Compound, Symmetry, Case, Method, net unpaired spin on all aluminum atoms combined [electrons], net unpaired spin on all iridium atoms combined [electrons], net unpaired spin on all oxygen atoms combined [electrons]
alpha-Al2O3, R-3c, "Ir on Al's site, charge +1, spin 1/2, about C3 symmetry", r²SCAN on HSE06 geometries, 0.01, 0.67, 0.32